Calculated properties

Task: estimate the PBE+D3(BJ) result for a 2D form of InGaO₂ (two monolayers stacked with a 180° twist, oxygen over hollow sites) (remark: doubtful: the smearing may have much effect on the result).
Answer: EA 7.2 eV

Q: What does DFT (PBEsol) give for KLaRu₂O₆ (space group #123)?
A: The electronic DOS in a window of about ±0.4 eV centered on the Fermi energy is 0.639 states/eV per atom and the near-E_F spin polarization is 2.95 %.

Q: What does DFT (PBE) give for Ag2Cu2NiPdSn2 (space group Pm) (1 + 1 superlattice)?
A: The cell volume per atom is 17 Å3/atom.

Task: estimate the DFT (PBE) result for WSiC₂ (space group #122).
Answer: electronic DOS in a window of about ±0.4 eV centered on the Fermi energy 0.571 states/eV per atom